At the PBE+U level, Na4FeB2O6 [Pnnm] shows a magnetic moment of 0.31 μ_B/atom.